Computed values

## AuTi4N2S (space group P-6m2, #187)
r²SCAN results
L*: 79
a* value: 0.00
b* coordinate in CIELAB colour space: 4
C* value in CIELAB color space: 4